rutile TiO2 (P42/mnm), Cr on Ti's site, net spin 1 μB at charge +1 and 2 μB at charge 0
functional: r²SCAN
remark: depends on the cell's size; the host also self-traps holes; such energies were too low in their lab check
vertical hole photoionization energy of the defect in charge state +1: 1.41 eV

α-quartz silicon(IV) oxide (P3_221), Cu_i-C_O associate, net spin moment: 1 μB for charge -2, 0 μB for charge -3, metastable defect configuration for charge -3
functional: DD-r2SCAN
remark: one charge is never the lowest (negative U); an unsure charge correction; such values missed their lab check
vertical photoionization energy for electron emission from charge state -3: 3.19 eV
vertical luminescence energy for valence-band hole capture, initial defect charge -3: 7.39 eV

bixbyite diindium trioxide (Ia-3), Os_In, 6-coordinate In site, mean In–O bond length 2.18 Å, spin-only moments 2 μB (charge +3) and 3 μB (charge +2), charge +3 in a higher-lying local minimum
functional: r²SCAN
remark: one charge would lose its carrier to a band; the host also self-traps holes; such energies were too low in their lab check
vertical hole photoionization energy of the defect in charge state +3: 0.60 eV

monoclinic hafnium(IV) oxide, Va_O-Sr_Hf associate, O site surrounded by 3 Hf atoms averaging 2.08 Å away, m_tot(q = +1) = 1 μB, m_tot(q = 0) = 0 μB
functional: HISS
remark: one charge is never the lowest (negative U); the host also self-traps holes; such values missed their lab check
vertical hole photoionization energy of the defect in charge state +1: 2.50 eV

alpha-germanium, In_Ge-Al_Ge associate, spin state with total moment 1 μB for defect charge -1 and 0 μB for defect charge -2
functional: r²SCAN
remark: the pair isn't bound at some charges; such energies were too low in their lab check
vertical photoionization energy for electron emission from charge state -2: 0.21 eV
vertical luminescence energy for valence-band hole capture, initial defect charge -2: 0.24 eV
vertical hole photoionization energy of the defect in charge state -1: 0.42 eV

β-trisilicon tetranitride (P6_3/m), H_i-Ti_Si associate, net spin moment: 1 μB for charge 0, 0 μB for charge -1, metastable defect configuration for charge 0
functional: HISS
remark: a lower electronic state was found; such values missed their lab check
vertical photoionization energy for electron emission from charge state -1: 6.23 eV
vertical luminescence energy for valence-band hole capture, initial defect charge -1: 0.39 eV

monoclinic gallium sesquioxide, Re_Ga, 4-coordinate Ga site, mean Ga–O bond length 1.84 Å, spin-only moments 0 μB (charge +4) and 1 μB (charge +3), charge +3 in a higher-lying local minimum
functional: r²SCAN
remark: the host also self-traps holes; such energies were too low in their lab check
vertical hole photoionization energy of the defect in charge state +4: 1.81 eV

monoclinic zirconium(IV) oxide (P2_1/c), C_i, net spin moment: 1 μB for charge -3, 0 μB for charge -4, metastable defect configuration for charge -4
functional: HSE
remark: one charge is never the lowest (negative U); the same atoms are lower as another defect; such energies were too low in their lab check
vertical photoionization energy for electron emission from charge state -4: 2.54 eV

HfZrO4 (Pc), interstitial N, net spin 0 μB at charge +3 and 1 μB at charge +2, in a metastable form at charge +3
functional: HSE
remark: the host also self-traps holes; such energies were too low in their lab check
vertical hole photoionization energy of the defect in charge state +3: 2.56 eV